First-principles data

Within CHGNet 0.3.0 (machine-learned potential), CdSnS2 in C2/m is found to have a volume of 22.9 Å³/atom. YZnGa in P63mc (at 12 GPa) was studied in PET-OMAD-S (machine-learned potential), where its volume equals 17.1 Å³/atom. Within Stillinger-Weber (force field), CdHg3ZnSTe4 in Cm is found to have a volume of 30.6 Å³/atom. Ta3GaB3 in Imm2 was studied in PET-OMAD-S (machine-learned potential) (remark: doubtful: it relaxed to a cell whose proportions differ from the given one's by over 8%), where its volume equals 11.9 Å³/atom.